DFT results

K4H2ClBr [P2/m], +1.5% biaxial strain in the (001) plane / HSE06 hybrid DFT (remark: without LO-TO splitting) / highest phonon wavenumber at q = 0 (without LO–TO splitting): 588 cm-1
orthorhombic MoC [Cmcm], pressurized to 8 GPa / HSE06 hybrid DFT (remark: without LO-TO splitting) / highest phonon wavenumber at q = 0 (without LO–TO splitting): 583 cm-1
monoclinic ordered HgSe0.25Te0.75 [Pm], lattice parameters set to Cd4SeTe3 values / DFT (PBEsol) (remark: without LO-TO splitting) / highest phonon wavenumber at q = 0 (without LO–TO splitting): 166 cm-1
B20 PtAl [P213] / SevenNet-0 (machine-learned potential) (remark: without LO-TO splitting) / highest phonon wavenumber at q = 0 (without LO–TO splitting): 298 cm-1
RbScO2 [P63/mmc], +2% uniaxial strain along [1-100], other dimensions held / PET-OMAD-S (machine-learned potential) (remark: without LO-TO splitting) / highest phonon wavenumber at q = 0 (without LO–TO splitting): 581 cm-1
rhombohedral Pb2MgSnTe4 [R3m], (11-20)-plane biaxial strain: +2% / HSE06 hybrid DFT (remark: without LO-TO splitting) / highest phonon wavenumber at q = 0 (without LO–TO splitting): 202 cm-1
trigonal Sr2NH [P-3m1] / HISS+SOC (remark: without LO-TO splitting) / highest phonon wavenumber at q = 0 (without LO–TO splitting): 752 cm-1
Cd3STe2 [Imm2] / Stillinger-Weber (force field) (remark: without LO-TO splitting) / highest phonon wavenumber at q = 0 (without LO–TO splitting): 350 cm-1